First-principles data

* aqueous cleavage of the Si-O bond of Si(OH)3-OCH3 (a cluster model of deposited SiO2) by HF, 3 further explicit waters, etchant at 1 mol/L, associative path: r2SCAN-D4/SMD//B3LYP-D4 (remark: this method missed its lab check) activation free energy at 25 °C (largest rise from the reactants or any earlier minimum) 56.1 kJ mol⁻¹, log10(k_Eyring/s⁻¹) per bond at 25 °C with 1 mol/L etchant 3.0
* ordered Ga0.125Al0.875N (#8), La_Ga defect, an ordered alloy: DD-RSH-CAM La–N nearest-neighbour bond length for charge +2 2.21 Å, magnitude of the La displacement from its lattice site for defect charge +2 0.12 Å, La–N nearest-neighbour bond length for charge +1 2.23 Å, magnitude of the La displacement from its lattice site for defect charge +1 0.15 Å, La–N nearest-neighbour bond length for charge 0 2.25 Å, magnitude of the La displacement from its lattice site for defect charge 0 0.01 Å
* H2O on hydroxyl-covered wurtzite ZnO(0001), bridging OH density 5.6 nm⁻², coverage 0.92 per nm², intact: ωB97M-V//r2SCAN+rVV10 (remark: not checked against measurements; the slab has an unscreened polarization field; a bond of the surface opens) E_ads (negative for stable adsorption) -1.05 eV
* [SiF3(OH)(H2O)2](aq) + HF(aq) = [SiF4(H2O)2](aq) + H2O: PBE0-D3(BJ)/SMD//B3LYP-D4 with 12 explicit outer waters (remark: not checked against measurements, and ωB97M-V/SMD's mean absolute error on binding constants is 1.8 log units) log_10 K (25 °C) 5.7